Computed values

Within DFT (PBEsol), Ca4GeTe3Se2 in P1 is found to have a volume per atom of 28 Å^3/atom.
CNNbTi in C2/m, #12 was studied in vdW-DF3-opt1 (remark: doubtful: it includes the strain energy of another functional's geometry), where its E$_{f}$ equals -1.3 eV atom⁻¹.
Within r²SCAN+rVV10, Co$_{\mathrm{In}}$ in Ga$_{2}$In$_{6}$O$_{8}$Pt in Fm-3m, #225 (1 out of 12) is found to have a net spin magnetisation per cell of 4 Bohr magnetons and a largest atomic spin magnetic moment of 2.776 Bohr magnetons.
C$_{\mathrm{Al}}^{0}$ in AlC$_{3}$Hf$_{2}$Ta in R3m, #160 (supercell size: 28 atoms) was studied in r²SCAN+SOC, where its density of states within about 0.4 eV of the Fermi energy equals 0.279 states/eV per atom.
Within DFT-LDA, PoSbBr in P3m1 (remark: without LO-TO splitting) is found to have a maximum zone-center phonon frequency (no LO-TO splitting) of 172 cm⁻¹.
A (10-10) slab of Au$_{4}$Mg$_{3}$Y$_{2}$ (~8 Å thick, indexed on the ordered crystal's axes, outermost Au replaced by Cu) was studied in HSE06 hybrid DFT, where its calculated band gap E$_{g}$ equals 0.0 eV.
Sb$_{\mathrm{Bi}}$ in Bi$_{3}$Zr$_{4}$ in I-43d, #220 (1 out of 12) was studied in DFT (PBEsol), where its density of states within about 0.4 eV of the Fermi energy equals 0.771 states/eV per atom.
Within WC, a sheet of SnI2O6F2 is found to have an electron affinity (EA) of 4.0 eV.
Within DFT (PBEsol), a neutral P vacancy (next to 4 Ga) in Ga3AlP3Sb in R3m (32-atom cell) (remark: doubtful: the moment doesn't fit the electron count, so bands are partly filled on this k-mesh) is found to have a calculated energy gap between occupied and unoccupied states of 0.000 eV.
Within PBEsol+SOC, O$_{6}$Ti$_{2}$U (110) in C2/m, #12 (d$_{slab}$ = 6.8 Å) is found to have an E$_{surf}$ of 0.8 J/m2.
Ti$_{\mathrm{V}}$ (site 2 of 2) in O$_{6}$Sc$_{3}$V in R-3, #148 (1 out of 4) was studied in HSE06 hybrid DFT, where its calculated largest energy gap near the Fermi level equals 1.951 eV, its calculated energy gap between occupied and unoccupied states equals 1.171 eV, its net spin magnetisation per cell equals 7 Bohr magnetons and its largest atomic spin magnetic moment equals 2.565 Bohr magnetons.
Within N12, RhSbY (110) in F-43m, #216 (d$_{slab}$ = 9.1 Å) is found to have a calculated band gap E$_{g}$ of 0.0 eV.